Simulation summary

According to r2SCAN+rVV10//rev-vdW-DF2, the reaction SiIN(C(CH3)(NCH3))(CH3)* → Me-amd* + SiI* on Sc/Si-terminated ScSi(010) (axes c < a < b) (Me-amd: N,N'-dimethylacetamidinate) (remark: not checked against measurements) has a ΔE of reaction with adsorbates at infinite separation of -1.47 eV.

According to RPBE-D3//r2SCAN+rVV10, EtSH adsorbed on GaN(0001), with H on three in four of the top Ga atoms (adsorbed without dissociation, 0.95/nm²) (remark: not checked against measurements; the slab has an unscreened polarization field) has an E$_{ads}$ (negative for stable adsorption) of -1.29 eV.

According to PBE0-D3(BJ) on r2SCAN+rVV10 geometries, the reaction Sr-O + NH3 → Sr-NH2 + H-O of one molecule with one Sr-O bond in amorphous phase of SrTiO$_{3}$ (one 2.54 Å bond, chosen for its low-lying saddle point, between the attacked Sr (bonded to 6 O) and the leaving O (bonded to 1 Ti and 3 Sr, at 98°, 109° and 133° to the bond)) (remark: the same calculation in r2SCAN+rVV10 missed its lab check on reaction energies; a learned potential made the glass; other bonds change too; the search is unsure in glasses with a metal; the attacked bond doesn't fully break) has a product-state energy with the free molecule plus empty glass as the zero of energy (negative = more stable) of 0.05 eV.

At the PBEsol + harmonic transition-state theory on rescaled r2SCAN geometries and vibrations level, diffusion of interstitial S in zirconium nitride (ZrN) [Fm-3m, cubic] (ground state S on a N site with the N atom pushed out, 1 bar S$_{2}$, dilute limit, no compound formation) (remark: not checked against measurements; the lowest interstitial has a host atom off its site, which may take a high barrier to reach; in the undisturbed crystal it would dissolve less, bind to vacancies much more strongly and perhaps move faster; the small cell strains the interstitial, raising its energy; the small cell strains the saddle, raising its energy; a lower path may have been missed) shows a log10 permeability in atoms/(m·s) at 100 °C of -90.0, a log10 permeability in atoms/(m·s) at 400 °C of -42.2 and a log10 permeability in atoms/(m·s) at 800 °C of -20.0.

At the ωB97M-V/C-PCM//B3LYP-D4 level, the aqueous oxidation of the Si-Si bond of SiH(OSiH3)(SiH3)-SiH3 (a cluster model of silicon's native oxide) by ClO⁻ (3 further explicit waters, etchant at 1 mol/L, an alternative to the lowest path found, multistep oxidation) (remark: this method missed its lab check; only the oxidant's O transfer was searched, and its Cl transfer may be much faster) shows an overall free-energy barrier ΔG‡ (25 °C, largest climb from the reactants or any earlier minimum) of 42.6 kJ/mol.

According to r2SCAN+rVV10, a bilayer of SnSSe (S-Sn-Se from the bottom) on GaSe midway between AbbA BaC and AbbA CbA stacking (stacking sequence read from the bottom up, capital letters denote anions, lattice-matched by strain) (remark: not checked against measurements) has an E$_{rel}$ (reference stacking: AbbA BaC) of 15.32 meV per unit cell, a spacing of the atomic planes bounding the van der Waals gap of 3.277 Å and an electrostatic potential jump from the vacuum below to the vacuum above of 231.6 mV.

At the LAK on r2SCAN geometries level, an O atom (bonded to 3 Ga; 3.61 Å from the defect) at an O vacancy holding one H (charge -1; as H on metal; the missing O was bonded to 3 Ga; nearest metals Ga at 1.6 Å, Ga at 1.9 Å, Ga at 2.1 Å, Ga at 3.2 Å and Ga at 3.4 Å) in Ga$_{2}$O$_{3}$ (amorphous) (remark: such values missed their lab check; a learned potential made the glass; metals trap two of the electrons) shows a ¹⁷O QCC (C_Q) of 4.31 MHz.

At the ωB97M-V/SMD//B3LYP-D4 level, OH⁻-induced rupture of the Ge–Ge bond in the model germanium cluster GeH(GeH$_{3}$)$_{2}$-GeH$_{3}$ in water with N(CH$_{3}$)$_{4}$⁺ present (3 additional explicit water molecules, 1 M preassociated etchant, direct pathway without adduct formation) (remark: this method missed its lab check) shows a relative Gibbs energy of the pre-reactive complex (25 °C, separated reactants as zero) of 25.7 kJ/mol, a relative Gibbs energy ΔG of the intermediate (bond cleaved, incoming group bound to the central atom, 25 °C, separated reactants as zero) of 76.0 kJ/mol, a relative free energy of the second transition structure (H transfer) at 25 °C, with the sum of the isolated reactants set to zero of 103.8 kJ/mol and a relative Gibbs energy of the post-reaction complex (25 °C, separated reactants as zero) of 40.0 kJ/mol.

At the HSE06 level, Zn on Al's site next to interstitial Cu in α-Al2O3 [R-3c] (charge +1, spin 1/2, about C1 symmetry, nucleus: O with 3 Al at 1.85 to 2.03 Å, 1 Cu at 1.96 Å and 1 Zn at 2.13 Å, 1.96 Å from the atom with the most spin) shows a ¹⁷O Fermi contact term of -32.5 MHz, an anisotropic part b of the ¹⁷O hyperfine interaction (A∥ = a$_{iso}$ + 2b) of -14.1 MHz, a spin density integrated over the atom's Voronoi cell of 0.072 electrons, an atomic s spin population ρ$_{s}$ (PAW sphere) of 0.004 electrons and a PAW-sphere p spin population of the atom of 0.064 electrons.

At the r2SCAN level, a Zn atom (bonded to 4 O; 3.42 Å from the defect) at interstitial H (charge -1; as H on metal; nearest metals Zn at 1.6 Å, Zn at 1.8 Å, Ga at 2.9 Å, Zn at 3.2 Å and Zn at 3.3 Å) in amorphous Ga-Zn oxide (Ga:Zn = 1:1) (remark: not checked against measurements; a learned potential made the glass; usually not the lowest form at this charge; without the cell's charged background, about 0.2 eV higher per unit of positive charge; with the core hole its sign may differ) shows a ΔE$_{B}$(Zn 1s, initial state) with respect to the pristine-film Zn average of 0.44 eV and a change in the atom's initial-state Zn 1s binding energy on introducing the defect of 0.26 eV.

According to binary-encounter-Bethe (BEB) theory on G0W0 levels//ωB97X-D3(BJ), gaseous ZnEt(NHtBu) (name: (tert-butylamido)(ethyl)zinc) (remark: not checked against measurements) has a total electron impact ionisation cross-section at 10 eV of 0.381 Å², a total electron impact ionisation cross-section at 12 eV of 1.05 Å², a total electron impact ionisation cross-section at 15 eV of 3.38 Å², a total electron impact ionisation cross-section at 20 eV of 8.37 Å², a total electron impact ionisation cross-section at 30 eV of 15.6 Å² and a total electron impact ionisation cross-section at 50 eV of 21.8 Å².

At the r2SCAN level, a Ga atom (bonded to 4 O; to 5 O without the defect; 3.23 Å from the defect) at an O vacancy with one H 2.2 Å away (charge -1; as H on metal; the missing O was bonded to 1 Ga and 2 Zn; the metals nearest to the vacant site are Zn at 1.6 Å, Ga at 1.7 Å, Zn at 1.7 Å, Zn at 2.7 Å and Zn at 3.3 Å) in InGaZnO$_{4}$ (amorphous) (remark: not checked against measurements; a learned potential made the glass; it may ionize in a larger cell; metals trap two of the electrons, and in HSE06 such forms are almost never as stable as charge +1; without the cell's charged background, about 0.2 eV higher per unit of positive charge; with the core hole its sign may differ) shows a ΔE$_{B}$(Ga 1s, initial state) with respect to the pristine-film Ga average of -0.18 eV and a change in the atom's initial-state Ga 1s binding energy on introducing the defect of 0.26 eV.

At the r2SCAN+rVV10 level, Re_5 cluster on the bare TiSi$_{2}$(001) surface of the C54 phase (lowest in energy among the flat-lying isomers) (remark: the thin slab distorts; the surface is metastable, as it has a lower form) shows a smallest Re-Re separation within the cluster of 2.43 Å, a shortest interatomic distance to Si in the surface of 2.33 Å, a Bader net charge on the supported cluster (positive = electron-deficient) of -2.73 e, a m$_{s}$ of the cluster (Hirshfeld, net) of 1.7 μB and an E$_{adh}$ (vs. isolated cluster at its as-adsorbed geometry, positive if bound) of 18.65 eV.

According to r2SCAN+rVV10, Al-site vanadium in GaAlSb$_{2}$ [P-4m2, tetragonal] (chemically ordered alloy) has a vanadium Bader net charge at a total defect charge of 0 of 1.03 e and a vanadium Bader net charge at a total defect charge of -1 of 0.95 e.

According to PBEsol ΔSCF on r2SCAN geometries, the Mg$_{\mathrm{B}}$–B$_{\mathrm{N}}$ complex in h-boron nitride (at the measured lattice, charge -1, atom: Mg with 3 N at 1.93 to 2.24 Å and 1 B at 2.31 Å, part of the defect) (remark: such values missed their lab check, which had only other elements; the frozen core may make Mg's shifts 10 to 20% too large; less sure, as charge may have moved towards the hole) has a Mg 2p core-level shift with respect to Mg_B in the -1 charge state of 1.39 eV.

According to HSE06, interstitial oxygen near the interface between amorphous Al$_{2}$O$_{3}$ and the underlying amorphous InGa$_{3}$Zn$_{2}$O$_{8}$ (3.6 Å deep in a-Al$_{2}$O$_{3}$ from interface 1, 1 Al + 1 O bonded in charge state +1, 4 Al bonded in charge state -2, E$_{F}$ = VBM of amorphous InGa$_{3}$Zn$_{2}$O$_{8}$, O$_{2}$-molecule chemical potential) (remark: one site in one model; not checked against measurements) has a formation energy of the defect with charge q = +1 of 0.17 eV, a formation energy of the defect with charge q = 0 of 1.17 eV, a formation energy of the defect with charge q = -1 of 3.43 eV and a formation energy of the defect with charge q = -2 of 5.49 eV.